Simulation summary

4H-germanium carbide by N12 → calculated band gap 2.33 eV
Au6ZnCu2 in P-1 by PBEsol+D3(BJ) → density of states within about 0.4 eV of the Fermi level 0.291 states/eV per atom
Si5C in I-4m2, external pressure of 5 GPa by GFN1-xTB (tight binding) → volume 17.2 Å³/atom
Cu2As in P4/nmm by PBEsol → formation energy 0.01 eV/atom
Al2CuTa3 in P2/m by PBEsol → formation energy -0.11 eV/atom
MgCd2Zn5Te8 in P3m1 by PET-OMat-S+D3(BJ) (machine-learned potential) → volume 30.4 Å³/atom
GaIn3N4 in R3m by LAK → calculated smallest direct gap 0.465 eV
LuBiO2S in P3m1 by PBEsol → elastic Debye temperature 323.6 K
CoFe2 in Cmmm by MACE-MPA-0 (machine-learned potential) (remark: without LO-TO splitting) → highest zone-center phonon frequency 281 cm-1
Cd3STe2 in P3m1 by HSE12s+SOC → calculated band gap 0.72 eV
Cd2PbSeTe2 in P3m1, fixed PbGe2SeTe2 cell by optB86b-vdW → density of states within about 0.2 eV of the Fermi level 0.175 states/eV per atom
Al5P3Se3 in Pmm2 by PBEsol (remark: doubtful) → static dielectric constant 10.0
BiMg3I3 in Pm by PET-OMat-S (machine-learned potential) → shear modulus (Hill average) 4.95 GPa, Young's modulus (Hill average) 12.89 GPa, Poisson's ratio (Hill average) 0.301, longitudinal speed of sound in a polycrystal 2.168 km/s, transverse speed of sound in a polycrystal 1.156 km/s, elastic Debye temperature 110.3 K
PdCoTi2La in I4mm by MS-B86bl → volume 19.1 Å³/atom
CdZnC2N4 in P2/m by PET-OMAD-S (machine-learned potential) → energy of mixing from CdCN2 and ZnCN2 in the R-3m structure 13.50 meV/atom
La2SrS2F4 in I4/mmm, (001) biaxial strain, ε = -1% by r2SCAN+rVV10 → volume 17.7 Å³/atom
In4AlP4Bi in Imm2 by r²SCAN → lowest optical phonon at the zone centre (negative if imaginary) 23.96 cm⁻¹, mean lattice thermal conductivity at 300 K 5.859 W/(m K), mean lattice thermal conductivity at 300 K with a single isotope of each element 5.868 W/(m K)
IrLiS2 in P-3m1 by GAM → bulk modulus 71 GPa
AuLi2Ge in F-43m by PBEsol → density of states within about 0.2 eV of the Fermi level 0.256 states/eV per atom, mean Fermi velocity 9.755 10⁵ m/s, Drude plasma energy (mean over directions) 6.784 eV, resistivity times mean free path, ρλ (mean over directions) 10.89 10⁻¹⁶ Ω m²
BiCuOTe in P4/nmm, -0.75% [100] uniaxial strain by r²SCAN → energy relative to the unstrained cell 0.354 meV/atom, uniaxial stress, positive in tension -0.799 GPa
AlTlLi2Se4 in I-4 by PBEsol+D3(BJ) → formation energy -0.79 eV/atom
NbTaGa2O8 in P2 by PBEsol → volume 10.6 Å³/atom
InV3 in Pm-3n, fixed Ta3In cell by r²SCAN → mean distance to the nearest neighbour 2.728 Å, mean distance from the V site to its 14 nearest neighbours 3.079 Å
VZrHfN3 in P-6m2 by vdW-DF3-opt1 → density of states within about 0.4 eV of the Fermi level 0.537 states/eV per atom